First-principles data

- α-GeSe in Pnma, Ag on Ge's site: r2SCAN+rVV10 net atomic charge of Ag from Bader analysis, defect charge state -1 0.34 e
- MgZn3Se4 in P-43m, Ag on Mg's site, an ordered alloy: DFT (r2SCAN) (remark: this charge state isn't settled) net atomic charge of Ag from Bader analysis, defect charge state +1 0.40 e
- rhombohedral Sb₂Te₃, silver interstitial defect: r2SCAN+rVV10 net atomic charge of Ag from Bader analysis, defect charge state +1 0.19 e